Q: What does the study of doping limits (r²SCAN, against HSE06's band edges) give for Ge1 O8 Sn3 in Immm, orthorhombic?
A: The n-type doping limit below the conduction band minimum is -2.13 eV, the p-type Fermi-level pinning energy above the valence-band maximum is 0.79 eV and the minimum of the electron and hole doping limits is -2.13 eV.